Computed values

crystal	space group	system	method	remark	result
rhombohedral YOF	-	Mo in an interstitial position (Mo_i)	DD-RSH-CAM	a lower state may be missing; less sure for a partly filled d or f shell; the carriers may be the host's own; a charge may not be stable; the host's gap may be too wide; this method missed its lab check	ε(+5/+4) − Ev 2.25 eV; Ec − ε(+5/+4) 6.28 eV
single Co adatom on 1 ML pseudomorphic Cu/Mo(110)	-	-	r2SCAN+rVV10	not checked against measurements; the adatom is metastable, as it's lower once it enters or rearranges the surface; it's partly embedded in the top layer; the added element's arrangement is assumed	lowest hopping diffusion barrier 0.616 eV; Ea for exchange with a surface atom 0.003 eV
a-InZnO (In:Zn = 1:1)	-	O atom (bonded to 2 In and 2 Zn; 3.30 Å from the defect) at an O vacancy holding one H (charge +1; as H on metal; the missing O was bonded to 1 In and 3 Zn; nearest metals Zn at 1.9 Å, Zn at 2.0 Å, Zn at 2.1 Å, Zn at 2.7 Å and In at 3.0 Å)	r2SCAN	not checked against measurements; a learned potential made the glass; includes a lasting rearrangement of the glass; without the cell's charged background, about 0.2 eV higher per unit of positive charge; with the core hole its sign may differ	initial-state O 1s core-level binding energy shift relative to the O average in the defect-free film 0.06 eV; O 1s binding energy shift in the initial-state approximation, relative to the same atom without the defect -0.11 eV
a-InGaZnO4 (cooling rate 3 K/ps)	-	Ga atom (neighbours O at 1.81, 1.86, 1.88 and 1.90 Å; H at 2.10 Å; nearest metal Zn at 2.97 Å; 2.1 Å from the defect) at interstitial H (charge 0; as H on metal; nearest metals Zn at 1.7 Å, Ga at 2.1 Å, Zn at 2.8 Å, Ga at 3.2 Å and In at 3.4 Å)	HSE06 on r2SCAN geometries	a learned potential made the glass; this method's Ga and In couplings were 30 to 70% too small in two measured radicals; the isotropic part lacks core polarization; this form is never the stable one in HSE06	⁶⁹Ga Fermi-contact hyperfine constant -108 MHz; principal value of A(⁶⁹Ga) with the smallest magnitude -104 MHz; intermediate-magnitude principal value of the ⁶⁹Ga hyperfine tensor -109 MHz; largest-magnitude principal value of the ⁶⁹Ga hyperfine tensor -111 MHz
bare Ru(0001) slab	-	reaction Hf(NMe2)4 → Hf(NMe2)3* + NMe2* (Hf(NMe2)4 = tetrakis(dimethylamido)hafnium) at a full inhibitor layer of butanal (bound by butanal → C4H7O* + ½ H2; 3.8 per nm²), less one molecule per cell,, simulation cell cross-section 1.57 nm²	r2SCAN+rVV10	the inhibitors move aside, over an unknown barrier	Bader partial charge on the reacting Hf atom in the transition-state structure 2.51 e; Bader partial charge on the reacting N atom in the transition-state structure -1.06 e
amorphous In-Ga-Zn oxide (In:Ga:Zn = 10:1:1)	-	metal with a share of the trapped electrons at interstitial H (charge -1; with two electrons trapped on metals)	r2SCAN ΔSCF	not checked against measurements; a learned potential made the glass; without the cell's charged background, about 0.2 eV higher per unit of positive charge; most sites may ionize in a larger cell; some sites aren't minima in HSE06; most sites include a lasting rearrangement of the glass; most sites are probably less stable than at charge +1	ΔEB(In 3d) relative to the In average in the defect-free film (mean of 23 sites where the atom is In) -0.34 eV; lower end of the range of In 3d binding-energy shifts ΔEb at 23 In sites (zero at the In mean of the film without defects) -0.90 eV; In 3d core-level binding energy shift relative to the In average in the defect-free film (maximum over 23 sites where the atom is In) -0.08 eV; mean In 3d core-level binding-energy shift over the 7 sites bonded to 3 O (relative to the In mean in the defect-free film) -0.43 eV; mean In 3d core-level binding-energy shift over the 14 sites bonded to 4 O (relative to the In mean in the defect-free film) -0.28 eV
amorphous In-Ga-Zn oxide (In:Ga:Zn = 5:1:6)	-	O atom (bonded to 2 In and 2 Zn; 3.78 Å from the defect) at an O vacancy (charge 0; the missing O was bonded to 1 In and 3 Zn; nearest metals In at 1.5 Å, Zn at 1.5 Å, Zn at 2.4 Å, Zn at 2.9 Å and In at 3.5 Å)	HSE06 on r2SCAN geometries	such values missed their lab check; a learned potential made the glass; it may ionize in a larger cell	¹⁷O quadrupolar coupling constant C_Q -3.80 MHz
Ti(N(CH3)2)2(NH3) adsorbed on N/Ti-terminated TiN(100)	-	-	RPBE//rev-vdW-DF2	the same calculation in rev-vdW-DF2 missed its lab check	formation energy taking Ti(s), CH4(g), NH3(g) and H2(g) as the reference states 3.92 eV
the second transition state in the aqueous cleavage of the Si-O bond of Si(OSiH3)(OH)2-OSiH3 (a cluster model of SiO2) by HCl	-	3 further explicit waters, etchant at 1 mol/L, its parts already together, associative path; at this point: Si-O breaks	ωB97M-V/SMD//B3LYP-D4	-	Wiberg index of the scissile Si–O bond to the leaving group 0.19; q_IAO(central Si) 1.76 e; IAO-derived partial atomic charge on the O being displaced -0.87 e
gas-phase ion-pair formation e⁻ + n-Si4H10 → SiH3SiHSiH2SiH3⁺ + H⁻ + e⁻	-	parent molecule: tetrasilane	ωB97M-V//ωB97X-D3(BJ)	not checked against measurements	thermochemical reaction threshold ΔE(0 K) 9.48 eV
bixbyite In2O3	-	Fe–vacancy pair moving on the In sublattice, path: the lowest for long-range travel, charge -3	r2SCAN	a rival form or path lies close; not checked against measurements	migration volume (positive if pressure raises the barrier) -0.5 Å³
GeSi3	No. 115	Ge-site Ru (Ru_Ge), alloy with an ordered atomic arrangement	DD-RSH-CAM	-	nearest-neighbour Ru–Si distance, charge state 0 2.29 angstrom; Ru dopant offset from the lattice site at q = 0 0.04 angstrom
Mo in place of one Si atom in the top plane of the Si-terminated MnP-type RhSi(011) surface	-	shortest axis b, longest axis c	r2SCAN+rVV10 on rescaled rev-vdW-DF2 geometries	the same calculation in rev-vdW-DF2 missed its lab check on pure metals; magnetic, but relaxed without spin; reference state: a whole plane shifted sideways, so it may depend on the slab's size	ΔE_seg (this site minus the equivalent site at 4.2 Å depth) -0.05 eV
beta-Ga2O3	No. 12	complex of Ga-site Ca and H in an interstitial position (Ca_Ga–H_i), charge 0, at a 6-fold site of Ga, C1 symmetry, local vibrational mode: the 2nd highest of 3, a bend or wag of H across its bond to O	RPBE at r2SCAN's lattice	-	harmonic mode frequency ω (80-site supercell, Brillouin zone sampled at one point) 1327 cm-1
Pca2_1 Hf0.5Zr0.5O2:Sc with 6.25% Sc on the cation sublattice and 1.56% compensating plus 1.56% uncompensated V_O on the O sublattice	-	zero pressure, single Hf15Zr15Sc2O62 SQS realization, uniform (no nucleation or domain walls) switching via Pbcm with through-plane O displacement past the cations	PBEsol	the same calculation in r2SCAN+rVV10 missed its lab check; real films switch at far lower fields	intrinsic Ec from the steepest slope of the path (forward) 17.3 MV/cm; Ec (intrinsic, max. path slope, backward) 16.6 MV/cm
HfSiO4 in non-crystalline form	-	reaction Si-O + H2O → Si-OH + H-O of one molecule with one Si-O bond, for one representative 1.62 Å Si–O bond, attacked Si coordinated by 4 O, leaving O by 2 Si, Si–O–Si angle 140°	transition-state theory on r2SCAN+rVV10	not checked against measurements; a learned potential made the glass; other bonds change too; may be several orders of magnitude too high; the search is unsure in glasses with a metal; the highest of 2 saddles; rough, as the saddle's unstable mode wasn't resolved; no tunnelling or back reaction	log₁₀ of the pseudo-first-order rate constant per bond in s⁻¹, in equilibrium with gas at 1 bar and 25 °C -34.3